Simulation summary

Formula	System	Theory	Remark	Result
conversion of adsorbed MoBr$_2$ and adsorbed hydrogen into adsorbed MoBr and adsorbed HBr on Mo(110)	-	harmonic transition-state theory on optB88-vdW//rev-vdW-DF2	the same calculation in rev-vdW-DF2 missed its lab check on barriers; probably too high; only an estimate, as no saddle converged	log10 of the forward rate coefficient in s⁻¹ per surface site at 200 °C, for unit coverages of the reactants -12.8; log10 of the forward rate coefficient in s⁻¹ per surface site at 300 °C, for unit coverages of the reactants -8.0; log10 of the forward rate coefficient in s⁻¹ per surface site at 400 °C, for unit coverages of the reactants -4.7
reaction Ru(dmbd)(CO)3* + O* → Ru(CH3C(CH2)C(CH2)CH2)(CO)3* + OH* on Ru(10-15)	dmbd: 2,3-dimethylbutadiene	harmonic transition-state theory on r2SCAN+rVV10//rev-vdW-DF2	the same calculation in rev-vdW-DF2 missed its lab check on barriers; the barrier may be too low, as DFT didn't follow the whole path; a much lower path may exist	log10 of the forward rate coefficient in s⁻¹ per surface site at 200 °C, for unit coverages of the reactants -10.8; log10 of the forward rate coefficient in s⁻¹ per surface site at 300 °C, for unit coverages of the reactants -6.7; log10 of the forward rate coefficient in s⁻¹ per surface site at 400 °C, for unit coverages of the reactants -3.8; log10 of the reverse rate coefficient in s⁻¹ per surface site at 300 °C, for unit coverages of the reacting species -14.4
dissociation of adsorbed NO into adsorbed N and O on Ir(111)	-	harmonic transition-state theory on RPBE//rev-vdW-DF2	-	log10 k$_{fwd}$ (s⁻¹) at 200 °C -0.8; log10 k$_{fwd}$ (s⁻¹) at 300 °C 1.6; log10 k$_{fwd}$ (s⁻¹) at 400 °C 3.3; log10 of the reverse rate coefficient in s⁻¹ per surface site at 300 °C, for unit coverages of the reacting species -5.0
reaction Me-amd* → CH3CNCH3* + CH3N* on Al-terminated θ-CuAl2(001)	Me-amd: N,N'-dimethylacetamidinate	harmonic transition-state theory on rev-vdW-DF2	this method missed its lab check on barriers	log10 k$_{fwd}$ (s⁻¹) at 200 °C 8.4; log10 k$_{fwd}$ (s⁻¹) at 300 °C 9.1; log10 k$_{fwd}$ (s⁻¹) at 400 °C 9.7; log10 of the reverse rate coefficient in s⁻¹ per surface site at 300 °C, for unit coverages of the reacting species 3.0
CH$_2$CC* → CHCC* + H* on Rh(211)	-	harmonic transition-state theory on optB88-vdW//rev-vdW-DF2	the same calculation in rev-vdW-DF2 missed its lab check on barriers	log10 k$_{fwd}$ (s⁻¹) at 200 °C 3.6; log10 k$_{fwd}$ (s⁻¹) at 300 °C 5.4; log10 k$_{fwd}$ (s⁻¹) at 400 °C 6.6; log10 of the reverse rate coefficient in s⁻¹ per surface site at 300 °C, for unit coverages of the reacting species 6.8
reaction Mo((CH3)3CN)(N(CH3)2)2* → Mo((CH3)3CN)(N(CH3)2)* + N(CH3)2* on Si-terminated Mo3Si(110)	-	harmonic transition-state theory on r2SCAN+rVV10//rev-vdW-DF2	the same calculation in rev-vdW-DF2 missed its lab check on barriers	log10 k$_{fwd}$ (s⁻¹) at 200 °C 9.3; log10 k$_{fwd}$ (s⁻¹) at 300 °C 9.9; log10 k$_{fwd}$ (s⁻¹) at 400 °C 10.4; log10 of the reverse rate coefficient in s⁻¹ per surface site at 300 °C, for unit coverages of the reacting species 3.9
dissociation of adsorbed cyclo[CH(SiCl$_3$)CHCHCHCH] into adsorbed Cp and adsorbed SiCl$_3$ on Si-terminated C54-TiSi$_2$(111)	-	harmonic transition-state theory on optB88-vdW//rev-vdW-DF2	the same calculation in rev-vdW-DF2 missed its lab check on barriers; a lower path, on which other bonds change too, may exist	log10 k$_{fwd}$ (s⁻¹) at 200 °C 0.0; log10 k$_{fwd}$ (s⁻¹) at 300 °C 2.3; log10 k$_{fwd}$ (s⁻¹) at 400 °C 3.9; log10 of the reaction probability per incident gas molecule at 300 °C -9.2
reaction Al(N(CH3)2)3* + TiCpCl3* → Al(N(CH3)2)3Cl* + TiCpCl2* on Al-terminated Al3Ti(110)	-	harmonic transition-state theory on rev-vdW-DF2	this method missed its lab check on barriers	log10 of the forward rate coefficient in s⁻¹ per surface site at 200 °C, for unit coverages of the reactants 1.3; log10 of the forward rate coefficient in s⁻¹ per surface site at 300 °C, for unit coverages of the reactants 3.0; log10 of the forward rate coefficient in s⁻¹ per surface site at 400 °C, for unit coverages of the reactants 4.2; log10 of the reverse rate coefficient in s⁻¹ per surface site at 300 °C, for unit coverages of the reacting species -0.9
the reaction AlH2Cl* → AlH2* + Cl* on Al-terminated γ-TiAl(110)	-	harmonic transition-state theory on RPBE//rev-vdW-DF2	a bond is so stretched that an adsorbate may be little more than its pieces	log10 k$_{fwd}$ (s⁻¹) at 200 °C 7.4; log10 k$_{fwd}$ (s⁻¹) at 300 °C 8.3; log10 k$_{fwd}$ (s⁻¹) at 400 °C 9.0